crystal	space group	functional	result
Al10 Co2 Y1	Cmcm, No. 63	r2SCAN meta-GGA	number of electrons in occupied 4d states per Y atom 2.4; occupied Y 4d band center relative to the Fermi level -2.92 eV; number of electrons in occupied 3d states per Co atom 8.1; occupied Co 3d band center relative to the Fermi level -2.21 eV; number of electrons in occupied 3p states per Al atom 2.2; occupied Al 3p band center relative to the Fermi level -4.48 eV
SrMgAgGa2	Imm2	r2SCAN meta-GGA	mean atomic volume 22.5 Å³/atom
Br6 Fr2 In1 Na1	Fm-3m, No. 225	r²SCAN+rVV10	highest nuclear quadrupole resonance frequency of bromine 97.2 MHz
EuSc3S6	P21/m	r2SCAN meta-GGA	mean atomic volume 20.8 Å³/atom
Sc5Mg4	P63/mcm	r2SCAN meta-GGA	hyperbolic spectral bandwidth Δ(ħω) 0.00 eV; average interband dielectric loss factor ε″ over the 800–2500 nm band 31
Hg2IrF8	C2/m	r2SCAN meta-GGA	net magnetic moment μ 0.09 μ_B/atom
Be1 Bi2 Cs4	R-3m, No. 166	r²SCAN+rVV10	theoretical SOC-corrected minimum direct gap 0.76 eV
C1 Fe2 Ga2 Sc1	P4/mmm, No. 123	r2SCAN meta-GGA	volume-normalised absorption cross-section of a small spherical particle in water over 400–700 nm 15 μm²/μm³; volume-normalised absorption cross-section of a small spherical particle in water over 700–1350 nm 6.2 μm²/μm³
Cu1 F5 In1	C2/c, No. 15	r2SCAN meta-GGA	bulk/shear modulus ratio 2.50; longitudinal sound velocity 5.03 km/s; S-wave velocity V<sub>S</sub> 2.57 km/s; mean acoustic wave velocity 2.88 km/s; Debye temperature θ<sub>D</sub> 361 K; theoretical minimum κ<sub>L</sub> 1.0 W/m-K
Ge1 S3 Si2 Y6	C2/m, No. 12	r2SCAN meta-GGA	optical reflectivity R at 450 nm 33 %; optical reflectivity R at 550 nm 35 %; optical reflectivity R at 633 nm 37 %; optical reflectivity R at 650 nm 38 %
TlNiAsO4	R-3	r²SCAN+U	magnitude of the Ni spin magnetic moment with spin-orbit coupling 1.71 Bohr magnetons
Bi2 S6 V3	P6<sub>3</sub>/mcm, No. 193	r2SCAN meta-GGA	theoretical electronic band gap 0.00 eV
As1 Ga1 Ti4	P4/mcc, No. 124	r2SCAN meta-GGA	interband ε<sub>2</sub> at 0.5 eV 52; interband ε<sub>2</sub> at 0.75 eV 45; interband ε<sub>2</sub> at 1 eV 34; interband ε<sub>2</sub> at 1.25 eV 28; interband ε<sub>2</sub> at 1.5 eV 25; interband ε<sub>2</sub> at 2 eV 23
Cu1 Fr1 Np1 Te3	Cmcm, No. 63	r²SCAN+rVV10	DOS-weighted average of E − E<sub>VBM</sub> over occupied Te 5s states -10.41 eV; number of electrons in occupied 5p states per Te atom 4.6; DOS-weighted average of E − E<sub>VBM</sub> over occupied Te 5p states -1.91 eV
Br8 Ca1 Sr3	R-3m, No. 166	r²SCAN+rVV10	electron band mass 0.51 m0
Cl6 K2 Li1 Sc1	P2<sub>1</sub>/c, No. 14	r²SCAN+rVV10	number of electrons in occupied 3p states per K atom 6.0; DOS-weighted average of E − E<sub>VBM</sub> over occupied K 3p states -11.07 eV; number of electrons in occupied 3d states per Sc atom 1.5; number of electrons in occupied 3p states per Cl atom 5.6; DOS-weighted average of E − E<sub>VBM</sub> over occupied Cl 3p states -1.21 eV
F1 I3 Pu2	C2/m, No. 12	r²SCAN+rVV10	net magnetic moment μ 2.00 μ_B/atom
Ag2 As1 O6 V1	P-1, No. 2	r2SCAN meta-GGA	As NQCC (absolute value) 15.2 MHz; highest nuclear quadrupole resonance frequency of arsenic 8.35 MHz
La1 Sr5 Te6	C2/m, No. 12	r²SCAN+rVV10	elastic constant C<sub>11</sub> 70.8 GPa; elastic constant C<sub>12</sub> 20.0 GPa; elastic constant C<sub>13</sub> 29.6 GPa; elastic constant C<sub>22</sub> 71.3 GPa; elastic constant C<sub>23</sub> 29.8 GPa; elastic constant C<sub>33</sub> 61.2 GPa
Sr2CaNpO6	P21/c	r²SCAN+U	m(Np) 1.05 Bohr magnetons
Ag1 Bi2 In1	P4/mmm, No. 123	r²SCAN+rVV10	principal component of the electric field gradient at the silver site -1.25 ×10²¹ V/m²; Ag quadrupolar asymmetry parameter η<sub>Q</sub> 0.00; principal component of the electric field gradient at the indium site 0.47 ×10²¹ V/m²; In quadrupolar asymmetry parameter η<sub>Q</sub> 0.00; In NQCC (absolute value) 8.81 MHz; highest nuclear quadrupole resonance frequency of indium 1.47 MHz
Br7 Nb3 S1	P3m1, No. 156	r²SCAN+rVV10 shifted to the HSE06 gap	theoretical onset energy in excess of the band gap E<sub>g</sub> 0.00 eV; absorption threshold for vertical transitions at α = 10 μm⁻¹ 1.86 eV; photovoltaic efficiency limit of a 0.5 μm film from direct optical transitions 30.2 %
Cu1 Nb1 Ni6	P-6m2, No. 187	r2SCAN meta-GGA	unscreened Drude plasma energy 2.49 eV; position of the lowest plasmon resonance 14.64 eV; plasmonic quality factor −ε<sub>1</sub>/ε<sub>2</sub> at 633 nm 0.03; absorptance averaged over the solar spectrum in the opaque limit 35 %; visible light transmittance of a 10 nm film 15 %; hyperbolic spectral bandwidth Δ(ħω) 0.00 eV
Ge1 Pd5 Si1	P4/mmm, No. 123	r2SCAN meta-GGA	average Pd Bader charge -0.29 e; average Ge Bader charge 0.45 e; average Si Bader charge 1.00 e